First-principles data

crystal	symmetry	method	electrons per atom (filled shells, Pr 5d)	band centre from the valence band top (filled shells, Pr 5d) [eV]	electrons per atom (filled shells, Ni 3d)	band centre from the valence band top (filled shells, Ni 3d) [eV]	electrons per atom (filled shells, O 2p)	band centre from the valence band top (filled shells, O 2p) [eV]
Pr₂NiO₄	Cmce, #64	r2SCAN+U	1.3	-3.56	8.2	-2.92	5.0	-3.07